Computed values

- Sr2FeHfO6 (space group P4/mmm): r2SCAN+U absorptive part of the interband relative permittivity at 3 eV 4.8, absorptive part of the interband relative permittivity at 5 eV 0.65
- Ti3FeNi2 (space group P4/mmm, No. 123): DFT (r2SCAN) absorptive part of the interband relative permittivity at 0.5 eV 65, absorptive part of the interband relative permittivity at 0.75 eV 42, absorptive part of the interband relative permittivity at 1 eV 27, absorptive part of the interband relative permittivity at 1.25 eV 20, absorptive part of the interband relative permittivity at 1.5 eV 17, absorptive part of the interband relative permittivity at 2 eV 16
- Ca4Cd3In (space group I4/mmm, No. 139): DFT (r2SCAN) absorptive part of the interband relative permittivity at 3 eV 6.1, absorptive part of the interband relative permittivity at 5 eV 3.0
- DyPdAl (space group Pnma): DFT (r2SCAN) absorptive part of the interband relative permittivity at 0.5 eV 45, absorptive part of the interband relative permittivity at 0.75 eV 36, absorptive part of the interband relative permittivity at 1 eV 38, absorptive part of the interband relative permittivity at 1.25 eV 36, absorptive part of the interband relative permittivity at 1.5 eV 30, absorptive part of the interband relative permittivity at 2 eV 18